DFT results

| compound | system | theory | remark | ⁷¹Ga quadrupolar coupling constant C_Q [MHz] |
|---|---|---|---|---|
| amorphous InGaZnO<sub>4</sub> cooled from the melt at 3 K/ps | Ga atom (bonded to 4 O; 2.42 Å from the defect) at interstitial H (charge -1; as a hydroxyl; nearest metals Ga at 2.4 Å, Ga at 2.4 Å, Zn at 2.6 Å, Ga at 3.2 Å and Ga at 3.3 Å) | HSE06 on r2SCAN geometries | such values missed their lab check; a learned potential made the glass; it may ionize in a larger cell; metals trap two of the electrons, and in HSE06 such forms are almost never as stable as charge +1; the sign means little, as η is near 1 | -16.3 |